First-principles data

O-site N near the a-HfO<sub>2</sub>/a-InGa<sub>3</sub>Zn<sub>2</sub>O<sub>8</sub> interface (1.9 Å into the amorphous HfO2 from interface 1, at a site bonded to 3 Hf + 1 Zn) was studied in TASK (remark: one site in one model; shallow levels aren't counted; includes a wider rearrangement of the stack; a more oxidized form may be more stable), where its stable charge state at the a-InGa<sub>3</sub>Zn<sub>2</sub>O<sub>8</sub> VBM equals 5 e and its stable defect charge for the Fermi level at the bottom of the conduction band of amorphous InGa<sub>3</sub>Zn<sub>2</sub>O<sub>8</sub> equals -1 e.